Computed values

1. gallium mononitride, Ag-for-Ga substitution (Ag_Ga), charge -1, spin 1/2, about C3v symmetry, nucleus: Ga with 4 N at 1.95 to 1.96 Å, 7.3 Å from the atom with the most spin: DD-PBE0 on HSE06 geometries (remark: the isotropic part lacks core polarization) isotropic ⁶⁹Ga hyperfine coupling a 10.4 MHz, axial ⁶⁹Ga hyperfine coupling b (A∥ = a + 2b) 0.90 MHz
2. β-gallium sesquioxide (C2/m), Ge–Mg defect pair (Ge_Ga–Mg_Ga), charge +1, spin 1/2, on the Ga site with 4 O at a mean 1.84 Å and the Ga site with 6 O at a mean 2.00 Å, about C1 symmetry, nucleus: Ga with 4 O at 1.82 to 1.91 Å, 3.27 Å from the atom with the most spin: DD-PBE0 on HSE06 geometries (remark: the isotropic part lacks core polarization) isotropic ⁶⁹Ga hyperfine coupling a -39.2 MHz, axial ⁶⁹Ga hyperfine coupling b (A∥ = a + 2b) 0.56 MHz